DFT results

| compound | symmetry | theory | result |
|---|---|---|---|
| HoCo3B2 | P6/mmm | DFT-r2SCAN | unscreened intraband plasma energy 3.03 eV; lowest volume plasmon energy Ep 13.87 eV; −ε1/ε2 at 633 nm 0.06; solar absorptance αs (opaque) 44 %; T_vis of a 10 nm film 25 %; mean ε2 over 800–2500 nm (interband only, no Drude term) 34 |
| Ca3Au2Si4 | C2/m | DFT-r2SCAN | unscreened intraband plasma energy 3.72 eV; unscreened plasma energy (minimum over polarisation directions) 2.08 eV; lowest volume plasmon energy Ep 13.61 eV; solar absorptance αs (opaque) 55 %; T_vis of a 10 nm film 32 %; hyperbolic window width 0.00 eV |
| AgAu2 | Immm | DFT-r2SCAN | unscreened intraband plasma energy 8.39 eV; −ε1/ε2 at 633 nm 5.7; solar absorptance αs (opaque) 19 %; T_vis of a 10 nm film 64 %; mean ε2 over 800–2500 nm (interband only, no Drude term) 15 |
| Fe3Sn | Pmmn | DFT-r2SCAN | unscreened intraband plasma energy 5.21 eV; unscreened plasma energy (minimum over polarisation directions) 4.92 eV; lowest volume plasmon energy Ep 16.71 eV; −ε1/ε2 at 633 nm 0.17; solar absorptance αs (opaque) 39 %; T_vis of a 10 nm film 28 % |